Computed values

HCl-dosed m-HfO$_{2}$($\bar{1}$11), initially clean, at an uptake of 3.1 HCl nm⁻² (periodic surface cell, 1.31 nm² in area) was studied in r2SCAN+rVV10 (remark: a rebuilt layer, which a real surface needn't reach), where its shift of the vacuum level from the unmodified surface (against the potential deep in the slab) equals 0.27 eV.
Within r2SCAN+rVV10, α-cristobalite SiO$_{2}$(101), reconstructed and bearing NH$_{2}$, with 2.5 HCl nm⁻² adsorbed (periodic surface cell, 1.63 nm² in area) (remark: the surface is metastable, as it has a lower form) is found to have a shift of the vacuum level from the unmodified surface (against the potential deep in the slab) of 1.30 eV.